DFT results

* MoCl₅ + SiI₃ → MoCl₄ + SiClI₃ reaction with all species adsorbed on Si-terminated Mo₅Si₃(110): optB88-vdW//rev-vdW-DF2 (remark: the same calculation in rev-vdW-DF2 missed its lab check; the saddle has no imaginary mode on a rigid slab; further bonds break past the saddle) E_a relative to separately adsorbed reactants 0.91 eV
* (101) face of alpha-cristobalite SiO₂ carrying 4.9 hydroxyls per square nanometre as single silanols, surface O atom (bonded to Si, and to Si of the adsorbate; 0.3 Å below the adsorbate-free surface's top heavy atom) beside the adsorbed product of the step O-SiH2Me* + O3 → O-SiHMe(OOOH)* (earlier: SiH3Me binds at O-H and loses H as H2), surface concentration Γ = 0.61 nm⁻²: r2SCAN+rVV10 (remark: the product may have lower forms) bonded O–Si distance 1.61 Å, oxygen–silicon bond distance to the adsorbate 1.64 Å
* ordered Mg₀.₁₂₅Zn₀.₈₇₅Se (space group F4̄3m, #216), Ir incorporated on the Zn sublattice, ordered alloy, Wyckoff position 4b, coordinated by 4 Se at an average distance of 2.47 Å: HSE06 (remark: spin-orbit coupling matters here, and is left out; less sure for a partly filled d or f shell; a charge may not be stable; the host's gap may be too narrow) transition level ε(1+/2+) measured from the VBM 0.20 eV, transition level ε(1+/2+) measured down from the CBM 2.29 eV
* diamond (carbon), C vacancy adjacent to H in an interstitial position, N↑ − N↓ equivalent to 2 μB at q = -1 and 1 μB at q = -2: HSE06 (remark: such energies were too low in their lab check) vertical photoluminescence energy for electron capture at charge -1 0.72 eV, E_abs for electron photoemission to the conduction band from q = -2 (vertical) 1.02 eV, vertical photoluminescence energy for hole capture at charge -2 4.28 eV, E_abs for hole photoemission to the valence band from q = -1 (vertical) 4.57 eV
* step Al(CH₃)(ad) + H(ad) → Al(ad) + CH₄(ad) on the Al termination of NiAl(100): harmonic transition-state theory on rev-vdW-DF2 (remark: this method missed its lab check on barriers) log10 of the site-normalized forward rate constant in s⁻¹ at unit coverages, 200 °C -7.3, log10 of the site-normalized forward rate constant in s⁻¹ at unit coverages, 300 °C -3.8, log10 of the site-normalized forward rate constant in s⁻¹ at unit coverages, 400 °C -1.3, 300 °C reverse rate constant per site at unit coverages, log10(k/s⁻¹) -0.7
* glassy Ga₂O₃, O atom (bonded to 3 Ga; 2.73 Å from the defect) at interstitial H (charge -1; as a hydroxyl; nearest metals Ga at 2.5 Å, Ga at 2.6 Å, Ga at 3.1 Å, Ga at 3.1 Å and Ga at 3.2 Å): HSE06 on r2SCAN geometries (remark: such values missed their lab check; a learned potential made the glass; metals trap two of the electrons; includes a lasting rearrangement of the glass; the sign means little, as η is near 1) nuclear quadrupole coupling constant C_Q of ¹⁷O 4.89 MHz
* m-hafnium(IV) oxide, S incorporated on the O sublattice adjacent to W incorporated on the Hf sublattice, charge -1, spin 3/2, on the O site with 3 Hf at a mean 2.08 Å, about C1 symmetry, nucleus: Hf with 6 O at 2.09 to 2.21 Å and 1 S at 2.40 Å, 4.39 Å from the atom with the most spin: PBEsol on HSE06 geometries (remark: hardly checked against measurements for such a metal; the isotropic part lacks core polarization) isotropic component of the ¹⁷⁷Hf hyperfine tensor 8.90 MHz, ¹⁷⁷Hf anisotropic hyperfine parameter b (A∥ = a + 2b) 0.60 MHz
* vacant O site near the amorphous HfO₂/monolayer WS₂ interface, at a depth of 5.1 Å in amorphous HfO₂ from interface 2, 3-fold coordinated by Hf: HSE06+D3(BJ) (remark: one site in one model; one charge is only metastable; the defect moves or rebonds away from this site; not converged with the cell's size; a lower structure may be missing; this method missed its lab check) +2/0 CTL referenced to the VBM of amorphous HfO₂ 5.09 eV, (+2/0) charge transition level below the CBM of amorphous HfO₂ 0.47 eV